According to LAK on r²SCAN geometries, an O atom (bonded to 2 In, 1 Ga and 1 Zn; 2.37 Å from the defect) at an O vacancy holding one H (charge -1; as H on metal; the missing O was bonded to 3 In and 1 Zn; nearest metals Zn at 1.7 Å, In at 1.9 Å, In at 2.0 Å, In at 2.4 Å and Ga at 3.7 Å) in amorphous In-Ga-Zn oxide (In:Ga:Zn = 2:1:1) (remark: such values missed their lab check; a learned potential made the glass; it may ionize in a larger cell; metals trap two of the electrons, and in HSE06 such forms are almost never as stable as charge +1; the sign means little, as η is near 1) has a C_Q(¹⁷O) of 3.22 MHz.
According to r²SCAN+rVV10, a surface Cu atom (bonded to 9 Cu, and to C of the adsorbate; 0.2 Å above the adsorbate-free surface's top heavy atom; one of 2 alike) beside intact adsorbed RuCpEt(CO)2 on bare Cu(111) (coverage 1.14 per nm²) has a length of the shortest copper–copper bond of 2.53 Å, a largest bond length d(Cu–Cu) of 2.60 Å and a surface–adsorbate Cu–C bond length of 2.00 Å.
According to r²SCAN+rVV10, Be-doped tetragonal (P42/nmc) HfO$_2$ with Be on 3.12% of cation sites and compensating vacancies on 1.56% of O sites (on a (001) polar-phase template at -2% epitaxial strain, in its own energetically favored orientation, one Hf$_{31}$BeO$_{63}$ quasirandom configuration) (remark: the tetragonal cell is distorted, and is tetragonal only on average) has an average biaxial film stress σ$_f$ (compressive negative) of -7.8 GPa.
At the r²SCAN level, an O atom (bonded to 1 Ga and 2 Zn; 2.72 Å from the defect) at interstitial H (charge -1; as H on metal; nearest metals Zn at 1.6 Å, Zn at 1.8 Å, Ga at 2.5 Å, Zn at 3.1 Å and Zn at 3.3 Å) in amorphous In-Ga-Zn-O (In:Ga:Zn = 1:3:6) (remark: such values missed their lab check; a learned potential made the glass; usually not the lowest form at this charge) shows a C_Q(¹⁷O) of 5.32 MHz and a quadrupolar asymmetry of 0.05.